Simulation summary

A Ga atom (bonded to 4 O; 3.36 Å from the defect) at interstitial H (charge -1; as H on metal; nearest metals Ga at 1.5 Å, Ga at 2.5 Å, Ga at 2.6 Å, Zn at 3.2 Å and Ga at 3.4 Å) in a-InGaZnO₄ (low density, 5.53 g/cc) was studied in HSE06 on r²SCAN geometries (remark: such values missed their lab check; a learned potential made the glass; usually not the lowest form at this charge; includes a lasting rearrangement of the glass), where its ⁷¹Ga quadrupolar coupling constant C_Q equals -22.4 MHz.